Simulation summary

clean α-Al2O3(0001) surface, ordered monolayer of the thiol C11H22S (R-SH → RS* + H*, R = undec-10-enyl, H* on a surface anion) by rev-vdW-DF2 (remark: not checked against measurements; a small difference, which magnifies errors) => reaction energy per added molecule (on going from 2.56 to 3.41 per nm², negative if favourable) -2.0 eV, reaction energy per added molecule (on going from 3.41 to 5.11 per nm², negative if favourable) -2.2 eV
α-SiO2(0001) (quartz) bearing 9.7 geminal Si-OH groups per nm², ordered monolayer of the aminosilane C6H17NSi (O-H* + R-SiMe2(NMe2) → O-SiMe2R* + HNMe2, R = ethyl) by r2SCAN+rVV10 on rev-vdW-DF2 geometries (remark: not checked against measurements; a small difference, which magnifies errors) => reaction energy per added molecule (on going from 1.95 to 2.44 per nm², negative if favourable) -0.7 eV, reaction energy per added molecule (on going from 2.44 to 3.25 per nm², negative if favourable) 0.4 eV
Cu(111) (clean surface), inhibitor layer of methanesulfonic acid (bound by MeSO3H → CH3SO3* + ½ H2), slab cell with a surface area of 1.48 nm² by RPBE//r2SCAN+rVV10 (remark: r2SCAN+rVV10 missed its lab check on layers' densities and losses) => reaction energy per added molecule (from 4 to 4.7 per nm²) 1.24 eV, reaction energy per added molecule (from 4.7 to 5.4 per nm²) 1.84 eV, reaction energy per added molecule (from 5.4 to 6.1 per nm²) 3.75 eV
amorphous HfO2 with 6.7 OH per nm², inhibitor layer of hexanethiol (bound by HexSH + OH* → C6H13S* + H2O), 1.19 nm² cell by ωB97M-V//r2SCAN+rVV10 (remark: r2SCAN+rVV10 missed its lab check on layers' densities and losses; one patch of a glass that a learned potential made; the full layer is unfavourable at 200 °C and 100 Pa) => reaction energy per added molecule (from 3.3 to 4.2 per nm²) -0.10 eV, reaction energy per added molecule (from 4.2 to 5 per nm²) 0.58 eV
Ru(0001) (clean surface), inhibitor layer of (diethylamino)trimethylsilane (bound by SiMe3(NEt2) → SiC7H18N* + ½ H2), slab cell with a surface area of 1.57 nm² by r2SCAN+rVV10 (remark: this method missed its lab check on layers' densities and losses) => reaction energy per added molecule (from 1.3 to 1.9 per nm²) -1.08 eV, reaction energy per added molecule (from 1.9 to 2.5 per nm²) 0.21 eV
bare W(110), inhibitor layer of (3-aminopropyl)triethoxysilane (bound by APTES → SiC7H18NO2* + C2H5O*), 1.48 nm² cell by rev-vdW-DF2//r2SCAN+rVV10 (remark: r2SCAN+rVV10 missed its lab check on layers' densities and losses) => reaction energy per added molecule (from 0 to 0.7 per nm²) -3.84 eV, reaction energy per added molecule (from 0.7 to 1.3 per nm²) -2.46 eV, reaction energy per added molecule (from 1.3 to 2 per nm²) 1.74 eV
Mo(110) (clean surface), inhibitor layer of FC6H4NH2 (bound by FC6H4NH2 → C6H5NF* + ½ H2), slab cell with a surface area of 1.54 nm² by RPBE//r2SCAN+rVV10 (remark: r2SCAN+rVV10 missed its lab check on layers' densities and losses; the full layer is bonded otherwise than a lone molecule) => reaction energy per added molecule (from 2 to 2.6 per nm²) 0.84 eV, reaction energy per added molecule (from 2.6 to 3.3 per nm²) 0.98 eV